First-principles data

## orthorhombic perovskite cadmium metastannate, Cd-site Tl (Tl_Cd), 1-in-8 replacement
r²SCAN results
lattice parameter a: 5.620 Å
cell parameter along the b axis: 7.938 Å
lattice constant c: 5.501 Å
⟨d⟩ from the doped site to its 8 NNs: 2.560 Å
relative variation of the volume per atom: 1.245 %

## CsLiMgS2 (I-4m2, no. 119), (100) surface plane, film 4.2 angstroms in thickness
r²SCAN results
ionization potential (IP): 4.74 eV